formula; space group; system; observed; functional; remark; result
UAu2Sn; R-3m; uniaxial [1-100] strain of +2.25%; -; r2SCAN meta-GGA; -; net magnetization 0.00 μB/atom
AgCu2In5; Cm; -1.6% biaxial strain in the (001) plane; -; PET-OMAD-S (machine-learned potential); -; "ΔE vs. the undeformed cell 2.335 meV per atom; mean in-plane stress (negative in compression) -1.159 GPa"
Al6P2AsSb3; P3m1; -; -; TASK; -; hole eff. mass (directional harmonic avg.) 0.323 m₀
BaHfP2; P4/nmm; -; -; r2SCAN meta-GGA; -; near-Fermi-level density of states (DOS, window half-width ≈ 0.2 eV) 0.072 states/eV per atom
CsHSe; P21/m; -; CsHSe (Pm-3m): formation enthalpy -36.7 kcal/mol, or -0.53 eV/atom (298 K); RPA@r²SCAN; -; formation energy per atom -0.85 eV atom⁻¹
Co7RhNi2; P3m1; -; -; GGA-PBEsol; -; "near-Fermi-level density of states (DOS, window half-width ≈ 0.2 eV) 1.017 states/eV per atom; spin polarization around the Fermi energy -45.13 %; largest single-site spin moment (m_max) 1.692 Bohr magnetons"
ordered Sc0.8Ga0.2N; I-4m2; -; -; OFR2; -; hole eff. mass (directional harmonic avg.) 1.441 m₀
CCl2Se4; Pna21; -; -; r²SCAN+D3(BJ); doubtful: it relaxed to a cell whose proportions differ from the given one's by over 8%; conduction-band effective mass 0.60 m₀
Cs2InBiI6; R3; shear strain of +1.5% between the [1-100] and [0001] directions; -; r2SCAN meta-GGA; doubtful: the cells may differ in a second way, such as a distortion that only some of them made, so their differences needn't come from the stated change; hole eff. mass (directional harmonic avg.) 0.067 m₀
AgH4C2N3O2; P21/c; -; -; GW (G₀W₀@PBEsol); -; theoretical E_gap 4.23 eV
CuAgIrBr6; R3; biaxially strained by +2.4% in the (0001) plane; -; r²SCAN+D3(BJ); -; theoretical E_gap 0.00 eV
Ga5NPAs3; P1; ordered P1 structure with 45% unlike-atom pairs; -; GGA-PBEsol; doubtful: it relaxed to a cell whose proportions differ from the given one's by over 8%; total energy with respect to the Cm configuration with 42% unlike-atom pairs 2.198 meV per atom
CuMoF6; P63/mmc; -; -; TM; doubtful: it includes the strain energy of another functional's geometry; formation energy per atom -1.83 eV atom⁻¹
ordered MnPt5As0.5P0.5; I4/mmm; moments aligned ferromagnetically; -; HSE06 hybrid DFT; -; "near-Fermi-level density of states (DOS, window half-width ≈ 0.4 eV) 0.325 states/eV per atom; spin polarization around the Fermi energy 9.91 %; largest single-site spin moment (m_max) 4.470 Bohr magnetons"
CuAl6; C2/m; at 5 gigapascals; -; r2SCAN meta-GGA; -; "length of lattice vector a 4.767 Å; b 2.757 Å; c lattice constant 15.52 Å; ρ 3.693 g/cm³; average distance from each atom to its closest neighbor 2.669 Å; shortest bond length from Al to its first coordination sphere 2.556 Å"
V2WO8; Cmm2; +1% biaxial strain in the (001) plane; -; r2SCAN meta-GGA; -; "hole eff. mass (directional harmonic avg.) 1.898 m₀; ΔE vs. the undeformed cell 3.093 meV per atom; mean in-plane stress (negative in compression) 4.100 GPa"
carbon diselenide (CSe2); P42/mnm; at 1.5 gigapascals; -; PET-MAD-S 1.6+D3(BJ) (machine-learned potential); -; volume per atom 25.9 Å³/atom
NaLiZnTe2; P3m1; -; -; r2SCAN meta-GGA; -; hole eff. mass (directional harmonic avg.) 0.461 m₀
C4H21NO6; P21/m; at 2 gigapascals; -; optB88-vdW; doubtful; hole eff. mass (directional harmonic avg.) 3.441 m₀
Sc2RePt3Si4; P-4m2; in the unit cell of Y2RePt3Si4; -; MS0; -; near-Fermi-level density of states (DOS, window half-width ≈ 0.2 eV) 0.393 states/eV per atom
Ir4Rh5Ni; P4/mmm; -1.5% [001] uniaxial strain, lateral dimensions fixed; -; r2SCAN meta-GGA; -; "near-Fermi-level density of states (DOS, window half-width ≈ 0.2 eV) 1.159 states/eV per atom; ΔE vs. the undeformed cell 4.600 meV per atom; longitudinal stress in uniaxial tension (+) or compression (−) -7.235 GPa"
Ti4CoNiAl5; Pm; biaxially strained by -2% in the (010) plane; -; HSE06 hybrid DFT; -; volume per atom 14.9 Å³/atom
Cd7SSe5Te; R3m; -; -; r2SCAN meta-GGA; -; volume per atom 23.3 Å³/atom
CsKNaAs; P-3m1; -; -; GGA-PBEsol; -; theoretical E_gap 0.33 eV
GaBAs2; Cm; -; -; HSE06@PBE; -; theoretical E_gap 0.92 eV
NaCuSe; Cmme; -; -; GGA-PBEsol; -; theoretical direct gap E_g,dir 2.030 eV
ordered In0.5Al1.5NP; P3m1; -; -; HSE12s; -; theoretical E_gap 0.40 eV
NbMoN2; R-3m; at 12 gigapascals; -; r2SCAN meta-GGA; -; "length of lattice vector a 3.103 Å; c lattice constant 14.52 Å; ρ 8.919 g/cm³; average distance from each atom to its closest neighbor 2.161 Å; shortest bond length from Mo to its first coordination sphere 2.164 Å; largest Mo–ligand distance in the first coordination shell 2.164 Å"
TiVGe; I4/mmm; shear strain of +6.75% between the [100] and [001] directions; -; r2SCAN meta-GGA; -; "average distance from each atom to its closest neighbor 2.561 Å; shortest bond length from Ge to its first coordination sphere 2.554 Å; largest Ge–ligand distance in the first coordination shell 2.659 Å"
TaCo2; I4/mmm; -; -; GGA-PBEsol; -; net magnetization 0.55 μB/atom
Au5AgSb; P4/mmm; biaxially strained by -3% in the (100) plane; -; PET-OMat-S (machine-learned potential); -; volume per atom 19.9 Å³/atom
Ag2POF5; Imm2; -; -; HSE06 hybrid DFT; -; volume per atom 16.7 Å³/atom